A neutral Mo vacancy (site 1 of 2) in TaWMo2P4 (Amm2) (24-atom cell, from the pure elements) was studied in PET-OMat-S (machine-learned potential), where its formation energy equals 2.34 eV.

The (11-20) surface of In3As2Sb (P3m1) (4.4 Å film) was studied in DFT-HSE06, where its calculated smallest direct gap equals 2.208 eV.